Computed values

Calculations on Ni4Al intermetallic (space group I4/m) with DFT (LDA) yield a density of states within about 0.2 eV of the Fermi level of 1.359 states/eV per atom.
With DFT (r2SCAN), we obtain for CrFe5Al2 (space group I4/mmm) (-1.2% uniaxial strain along [001]) (remark: doubtful: it relaxed to a cell whose proportions differ from the given one's by over 8%) a density of states within about 0.2 eV of the Fermi level of 0.549 states/eV per atom, a spin polarisation near the Fermi level of 1.60 %, a largest spin moment on one atom of 2.735 μB, an orbital moment of the most magnetic element of 0.050 μB, an energy relative to the unstrained cell of 0.167 meV/atom and a uniaxial stress, positive in tension of -1.027 GPa.
With hybrid DFT (HSE06), we obtain for Pt3Ni3Cd2 (space group Pmmm) a density of states within about 0.2 eV of the Fermi level of 0.285 states/eV per atom, a spin polarisation near the Fermi level of -18.69 % and a largest spin moment on one atom of 0.977 μB.
Calculations on ReMoS2Se2 (space group R3m) with r2SCAN+D3(BJ) yield a density of states within about 0.2 eV of the Fermi level of 0.636 states/eV per atom.
With AM05, we obtain for Mn7Co intermetallic (space group R-3m) a density of states within about 0.2 eV of the Fermi level of 1.468 states/eV per atom, a spin polarisation near the Fermi level of 67.94 % and a largest spin moment on one atom of 2.186 μB.
Calculations on TaMo6Cr intermetallic (space group Cmmm) with DFT (r2SCAN) yield a density of states within about 0.2 eV of the Fermi level of 0.552 states/eV per atom, a shear modulus (Hill average) of 115.8 GPa, a Young's modulus (Hill average) of 302.5 GPa, a Poisson's ratio (Hill average) of 0.306, a longitudinal speed of sound in a polycrystal of 6.173 km/s and a transverse speed of sound in a polycrystal of 3.263 km/s.
Calculations on Hf2Zr2Al3 intermetallic (space group P6/mmm) (biaxially strained by +2% in the (0001) plane) with DFT (r2SCAN) yield a density of states within about 0.2 eV of the Fermi level of 0.431 states/eV per atom, an energy relative to the unstrained cell of 11.75 meV/atom and a mean in-plane stress, positive in tension of 4.768 GPa.
Calculations on HfMnSb (hafnium manganese antimonide) (space group P4/nmm) with r2SCAN+rVV10 yield a density of states within about 0.2 eV of the Fermi level of 0.458 states/eV per atom.
With DFT (r2SCAN), we obtain for Co2Pt2Ni3 (space group C2/m) (+1.6% uniaxial strain along [010]) a density of states within about 0.2 eV of the Fermi level of 0.807 states/eV per atom, a spin polarisation near the Fermi level of -65.08 %, a largest spin moment on one atom of 2.092 μB, an energy relative to the unstrained cell of 1.316 meV/atom and a uniaxial stress, positive in tension of 2.288 GPa.
Calculations on AgNiIn2 intermetallic (space group P3m1) (P = 16 GPa) with rSCAN (remark: doubtful: the k-mesh, or the interpolation on it, may be too coarse) yield a density of states within about 0.2 eV of the Fermi level of 0.417 states/eV per atom and a mean Fermi velocity of 6.682 10⁵ m/s.
With hybrid DFT (HSE06), we obtain for Ti2PSb (space group P6_3/mmc) (uniaxial [11-20] strain of +1%) a density of states within about 0.2 eV of the Fermi level of 0.278 states/eV per atom, an energy relative to the unstrained cell of 0.808 meV/atom and a uniaxial stress, positive in tension of 1.480 GPa.
Calculations on Co2NiCu3Sn2 intermetallic (space group Pm) (uniaxial [001] strain of -0.5%) with SOGGA11 yield a density of states within about 0.2 eV of the Fermi level of 0.792 states/eV per atom, a spin polarisation near the Fermi level of -31.55 % and a largest spin moment on one atom of 0.813 μB.
Calculations on rutile IrO2 with WC yield a density of states within about 0.2 eV of the Fermi level of 0.489 states/eV per atom.
Calculations on Cu2PbTe3 (copper lead telluride) (space group Imm2) (constrained to the Cu2SnTe3 lattice) with DFT (r2SCAN) yield a density of states within about 0.2 eV of the Fermi level of 0.468 states/eV per atom.
Calculations on Pd2PtC2 (palladium platinum carbide) (space group C2) with MS-B86bl yield a density of states within about 0.2 eV of the Fermi level of 0.441 states/eV per atom.
Calculations on MnP-type ZrTe (space group Pnma) (at 1 GPa) with LAK yield a density of states within about 0.2 eV of the Fermi level of 0.379 states/eV per atom.
Calculations on Fe2Al3 intermetallic (space group P-3m1) (constrained to the Fe2Ga3 lattice) with hybrid DFT (HSE06) yield a density of states within about 0.2 eV of the Fermi level of 0.199 states/eV per atom, a spin polarisation near the Fermi level of -17.27 % and a largest spin moment on one atom of 2.628 μB.
With DFT-PBEsol, we obtain for Ga2GeTe4 (space group I-4m2) (constrained to the Sc2GeTe4 lattice) a density of states within about 0.2 eV of the Fermi level of 0.625 states/eV per atom.
Calculations on V4W intermetallic (space group R-3m) (P = 3 GPa) with DFT-PBEsol yield a density of states within about 0.2 eV of the Fermi level of 1.369 states/eV per atom.
With DFT (r2SCAN), we obtain for Mn5Pt intermetallic (space group Pmmm) a density of states within about 0.2 eV of the Fermi level of 0.908 states/eV per atom.
Calculations on PdCu intermetallic (space group R-3m) with DFT (LDA) yield a density of states within about 0.2 eV of the Fermi level of 0.445 states/eV per atom and a mean Fermi velocity of 6.654 10⁵ m/s.
With r2SCAN+rVV10, we obtain for PdCoO2 delafossite (shear strain of +1.5% between the [1-100] and [0001] directions) a density of states within about 0.2 eV of the Fermi level of 0.118 states/eV per atom, an energy relative to the unstrained cell of 0.429 meV/atom and a shear stress of 0.907 GPa.
With rSCAN, we obtain for HgGeSe (space group P3m1) a density of states within about 0.2 eV of the Fermi level of 0.141 states/eV per atom.
Calculations on InSnP (space group I4mm) with DFT-PBEsol yield a density of states within about 0.2 eV of the Fermi level of 0.456 states/eV per atom and a mean Fermi velocity of 9.631 10⁵ m/s.